r2SCAN+rVV10 run on K7O2Cl3 [I4/mmm, tetragonal] finished: splitting of the top two valence bands = 0.00 eV
r2SCAN+rVV10 run on Sn2InBi3Se8 [C2/m, monoclinic] finished: average electron effective mass = 0.18 m_0
r2SCAN+U run on WTlKF6 [P-31c, trigonal] finished: tungsten 5d occupation number per atom = 3.3, band center ε_5d − E_VBM of occupied W states = -4.09 eV, fluorine 2p occupation number per atom = 5.6, band center ε_2p − E_VBM of occupied F states = -5.05 eV
r2SCAN+rVV10 run on PbS (lead sulphide) [P21/m, monoclinic] finished: m*_DOS (electrons) = 0.31 m_0, electron effective density of states (Nc) at 300 K = 4.3e+18 cm⁻³, energy separation to the next conduction band = 0.72 eV, effective hole mass = 0.35 m_0, hole density-of-states effective mass = 0.67 m_0, effective density of states in the valence band at 300 K = 1.4e+19 cm⁻³ [measured: PbS (Fm-3m): hole mass = 0.1 m_e]
DFT (r2SCAN) run on Ga2Zn15Ba2 [R-3m, rhombohedral] finished: principal EFG component V_zz at the Ba site = 0.58 ×10²¹ V/m², quadrupole asymmetry parameter for barium = 0.00, magnitude of C_Q(Ba) = 3.34 MHz, highest-frequency Ba NQR line = 1.67 MHz, principal EFG component V_zz at the Ga site = -5.23 ×10²¹ V/m², quadrupole asymmetry parameter for gallium = 0.00
r2SCAN+rVV10 run on BeBiCsS3 [P21/m, monoclinic] finished: m*_DOS (electrons) = 1.0 m_0, electron effective density of states (Nc) at 300 K = 2.6e+19 cm⁻³, energy separation to the next conduction band = 0.88 eV, effective hole mass = 1.4 m_0, hole density-of-states effective mass = 3.7 m_0, effective density of states in the valence band at 300 K = 1.8e+20 cm⁻³
DFT (r2SCAN) run on ErIrGe [Pnma] finished: product of resistivity and electron mean free path along the least favourable axis = 41.3 ×10⁻¹⁶ Ω m²
r2SCAN+U run on Cu2V2O7 (copper(II) pyrovanadate) [C2/c, monoclinic] finished: mean Bader charge on copper atoms = 1.23 e, mean Bader charge on vanadium atoms = 2.33 e, mean Bader charge on oxygen atoms = -1.02 e